Calculated properties

compound	space group	system	measured	method	remark	result
TaI2Cl2	Immm	-	-	r2SCAN+rVV10	-	volume per atom 30.5 Å³ per atom
VCl2	Pnnm	-	-	r2SCAN+U+rVV10	-	volume per atom 20.8 Å³ per atom
Cs2ThO3	P63/mcm	-	Cs2ThO3 (cubic): density = 6.349 g/cm³ (theoretical (X-ray) density)	r2SCAN+rVV10	-	crystallographic density Dx 6.56 g/cc; E_hull (compound itself excluded from the hull) 118 meV/atom; cohesive energy per atom 5.36 eV atom⁻¹
Co3PtN	P3m1	-	-	DFT-r2SCAN	the magnetic order is undecided	total magnetic moment per atom 0.00 μB per atom
Fe2HfSn	Fm-3m	-	-	DFT-PBE	-	crystallographic density Dx 11.34 g/cc; cohesive energy per atom 5.08 eV atom⁻¹; D(EF) 0.06 per eV per atom
A15 V3Co	-	-	-	DFT-PBEsol	-	total magnetic moment per atom 0.00 μB per atom
K3AsS4	I-43m	-	-	a fit to the RPA's screening (on r2SCAN's bands)	-	screening parameter μ 1.21 Å⁻¹
Mn2NiPd7	Cmmm	-	-	DFT-PBE	-	crystallographic density Dx 10.32 g/cc; E_hull (compound itself excluded from the hull) 18 meV/atom; cohesive energy per atom 4.01 eV atom⁻¹; D(EF) 0.84 per eV per atom
W6Co6Si	R-3m	-	-	DFT-r2SCAN	-	total magnetic moment per atom 0.00 μB per atom
CsAu3Te2	P-3m1	-	-	HSEsol	-	total magnetic moment per atom 0.00 μB per atom
RbLiHgCl4	I-4	-	-	HSEsol	-	volume per atom 30.0 Å³ per atom
Li2BaP2O7	Cmm2	-	-	DD-r2SCANH with spin-orbit coupling	-	calculated electronic band gap 8.77 eV
Pt2BiSb	P-6m2	-	-	DFT-r2SCAN	-	volume per atom 22.0 Å³ per atom
ScZr2CS2	P63mc	-	-	DFT-PBEsol	-	E_f -1.57 eV atom⁻¹
V2Ni3Be	P63/mmc	-	-	DFT-r2SCAN	-	volume per atom 11.1 Å³ per atom
CsCl-type VRu	-	treated as non-magnetic	-	DFT-r2SCAN	-	crystallographic density Dx 9.48 g/cc; cohesive energy per atom 5.76 eV atom⁻¹; D(EF) 1.491 per eV per atom
Cs2SnO2Se	Cmcm	-	-	r2SCAN+rVV10	-	E_f -1.66 eV atom⁻¹
CsTaN2	I-42d	-	-	DFT-r2SCAN	-	volume per atom 21.3 Å³ per atom
Pb5CuF12	Cmm2	-	-	DFT-r2SCAN	-	crystallographic density Dx 7.12 g/cc; E_hull (compound itself excluded from the hull) 40 meV/atom; cohesive energy per atom 3.98 eV atom⁻¹
Ba3LaSb3	Cc	-	-	r2SCAN+rVV10	-	calculated Eg (direct) 0.89 eV
CoF3	Cmmm	transition: Néel	CoF3 (rhombohedral): Néel temperature = 460 K (G-type)	r2SCAN+U fit to orders, Monte Carlo	-	T_N from exchange constants fitted to spin-configuration energies 620 K
NbI2Br2	Cm	-	-	r2SCAN+rVV10	-	crystallographic density Dx 5.09 g/cc; cohesive energy per atom 3.33 eV atom⁻¹
KAs4O6(N3)	P6/mmm	gap: HSE06, wavelength: 589, thickness: 500	-	r2SCAN+rVV10 with independent particles and HSE06's gap	-	ε∞ (IPA) 3.61
Mg3MnO4	Pm-3m	-	-	r2SCAN+U	-	bulk modulus B0 161 GPa